{"formula": "Ba3Ta2TiO9", "sg": "P-3m1", "xc": "DFT-HSE06", "cell volume per atom [Å³/atom]": 13.3}
{"formula": "Al5PAs2Sb2", "sg": "R3m", "case": "neutral Sb_As defect (site 1 of 2), 70-atom supercell", "xc": "PBEsol+D3(BJ)", "calculated largest eigenvalue gap in the neighborhood of the Fermi level [eV]": 0.580, "calculated energy gap between occupied and unoccupied states [eV]": 0.580}
{"formula": "TeAsI", "sg": "P21/m", "xc": "HSE06+D3", "cell volume per atom [Å³/atom]": 33.2}
{"formula": "NaAg3ZrSe3S", "sg": "R3m", "xc": "GAM", "formation enthalpy [eV/atom]": -0.56}
{"formula": "TaNb10", "sg": "C2/m", "xc": "PET-MAD-S 1.6 (machine-learned potential)", "bulk modulus B [GPa]": 109}
{"formula": "In3GaV4O16", "sg": "C2", "xc": "PBEsol+U", "remark": "doubtful: it includes the strain energy of another functional's geometry", "energy relative to the composition-weighted average of InVO4 and GaVO4 in their P2/c forms [meV atom⁻¹]": 11.73}
{"formula": "Ca2Mg10AlIn2Ga", "sg": "C2", "xc": "AM05", "remark": "doubtful: it includes the strain energy of another functional's geometry", "formation enthalpy [eV/atom]": -0.13}
{"formula": "Ca2HfO4", "sg": "Pbam", "xc": "DFT-PBEsol", "arithmetic mean of the Voigt and Reuss shear moduli [GPa]": 73.41, "E_Hill [GPa]": 186.3, "Hill-averaged Poisson ratio": 0.269, "isotropic aggregate VP [km/s]": 6.274, "transverse wave speed cT in a polycrystalline solid [km/s]": 3.528, "θD from the mean sound velocity [K]": 497.4}